At the HSE06@PBE level, Pb2ZrSnO6 (space group Amm2) (+2% biaxial strain in the (001) plane) shows a calculated Eg (direct) of 3.338 eV.
In the lab, SiC (3C, F-43m) shows a smallest direct gap of 6.0 eV (298 K). According to WC, 19H-silicon carbide has a calculated Eg (direct) of 3.019 eV.